DFT results

When trigonal YGeAs in #156 is calculated with DFT (r2SCAN), the enthalpy of formation is -0.92 eV per atom. When NaLi3(SO4)2 in P1 is calculated with hybrid DFT (HSE06), the enthalpy of formation is -1.94 eV per atom. When trigonal La$_2$BrCl$_2$ in #164 is calculated with HSEsol, the enthalpy of formation is -1.98 eV per atom. When tetragonal PdRhEr$_2$H in #123 is calculated with DFT (r2SCAN), the enthalpy of formation is -0.86 eV per atom.